Calculated properties

Compound, System, Method, Remark, "Infrared band strength per cell, summed over the two in-plane axes [km/mol]"
(0001) surface of β-Si3N4 bearing 6.0 NH2 and 6.0 NH per square nanometer, "band of the symmetric N-H stretch of NH2 bonded to Hf (the lower in wavenumber of 2 such; one mode per cell) at the reacting site after the step N-H* + N-Hf(NH2)3* → (N)2Hf(NH2)2* + NH3 (earlier: HfCl4 binds at N-H and loses Cl as HCl, then NH3 replaces the grafted group's Cl with NH2, releasing HCl (three times)), A_cell = 1.5 nm²", DFT (PBEsol), "not checked against measurements; the product may have lower forms; rough, from few k-points", 5.7